Calculated properties

tetragonal Al2CuCo (space group P4/mmm, tetragonal) / PBE / magnetic moment 0.11 μB/atom
Ruddlesden–Popper Mn2Ca3O7 (space group Cmc21, orthorhombic), +3% uniaxial strain along [001], other dimensions held / LDA / magnetic moment 0.50 μB/atom
cubic TiSi2 (titanium disilicide) (space group Fm-3m, cubic) / PBEsol / magnetic moment 0.11 μB/atom
MgCdCu4O6 (space group Cm) / PBE (remark: doubtful) / magnetic moment 0.15 μB/atom